When ordered Sr0.25Ca0.75Ag in P4/mmm is calculated with r2SCAN, the unscreened plasma energy of free electrons is 5.70 eV, the least unscreened plasma energy over polarisations is 5.60 eV, the lowest plasmon is 7.13 eV, the plasmonic quality −ε1/ε2 at 633 nm is 0.47, the sunlight absorbed by an opaque piece is 32 % and the daylight through a 10 nm film is 45 %. We ran r2SCAN on Mg2RuGa3 in P6_3/mmc and found that its unscreened plasma energy of free electrons is 4.21 eV, its least unscreened plasma energy over polarisations is 3.64 eV, its lowest plasmon is 15.35 eV, its sunlight absorbed by an opaque piece is 43 %, its daylight through a 10 nm film is 22 % and its width of hyperbolic range is 0.00 eV.